{"formula": "YNpSb₂", "sg": "P4/mmm", "case": "Zr_Np, 1 of 8 replaced", "xc": "PBEsol", "DOS within ~0.4 eV of EF [states/eV per atom]": 1.711, "spin polarization near the Fermi level [%]": 87.61, "M_tot per cell [Bohr magnetons]": 27.7, "highest spin moment of any atom [Bohr magnetons]": 3.632}
{"formula": "TaNbC", "sg": "P3m1", "case": "vanadium replacing niobium, dopant: V, 16.7%", "xc": "MVS", "DOS within ~0.4 eV of EF [states/eV per atom]": 0.290}
{"formula": "VPt₂S₄Te₂", "sg": "P-1", "case": "neutral Te_V, 36 atoms per supercell", "xc": "rVV10", "DOS within ~0.4 eV of EF [states/eV per atom]": 0.342, "spin polarization near the Fermi level [%]": 38.98, "M_tot per cell [Bohr magnetons]": 4.795, "highest spin moment of any atom [Bohr magnetons]": 1.442}
{"formula": "Hf4AlC2Te", "sg": "P-6m2", "xc": "PBEsol", "DOS within ~0.4 eV of EF [states/eV per atom]": 0.267}
{"formula": "Pb₃Sn₂HgTe₆", "sg": "Pm", "xc": "HSE12", "remark": "doubtful: the average over energy may be far from the value at the Fermi level itself, and can even change the other way", "DOS within ~0.4 eV of EF [states/eV per atom]": 0.099}
{"formula": "Ta₄AlS₈", "sg": "F-43m", "case": "vanadium replacing tantalum, dopant: V, 6.25%", "xc": "PBEsol", "DOS within ~0.4 eV of EF [states/eV per atom]": 0.427}
{"formula": "Ti2S3", "sg": "R-3", "case": "Cl substituting for S, 1 in 18", "xc": "PBEsol", "DOS within ~0.4 eV of EF [states/eV per atom]": 0.613}
{"formula": "MgZrPdCu", "sg": "F-43m", "case": "neutral V_Zr, 32 atoms per supercell", "xc": "PBEsol", "DOS within ~0.4 eV of EF [states/eV per atom]": 0.649}
{"formula": "CrB-type niobium monoboride", "case": "Ga_B, 1 of 14 replaced", "xc": "r2SCAN", "DOS within ~0.4 eV of EF [states/eV per atom]": 0.237}
{"formula": "YMnPt₆", "sg": "P4/mmm", "case": "Pd_Pt (next to 8 Pt and 4 Y), 1 of 24 replaced", "xc": "r2SCAN", "DOS within ~0.4 eV of EF [states/eV per atom]": 0.692, "spin polarization near the Fermi level [%]": 5.85, "M_tot per cell [Bohr magnetons]": 18.59, "highest spin moment of any atom [Bohr magnetons]": 4.209}
{"formula": "NiAs-type aluminum phosphide", "sg": "P6₃/mmc", "case": "neutral Al_P, 72 atoms per supercell", "xc": "WC", "DOS within ~0.4 eV of EF [states/eV per atom]": 0.151}
{"formula": "Rb₂Mo₃As₃", "sg": "P-6m2", "case": "neutral V_Rb (site 1 of 2), 32 atoms per supercell", "xc": "r2SCAN", "DOS within ~0.4 eV of EF [states/eV per atom]": 0.573}